| Compound | Space group | Case | Functional | Largest local magnetic moment (spin contribution) [μ_B] |
|---|---|---|---|---|
| ZrVS4 | Pc | (010) surface, 6.0 Å film | HSE06 | 1.163 |
| BaAgCrTe3 | P21/m | (010) surface, 8.5 Å film | WC | 3.395 |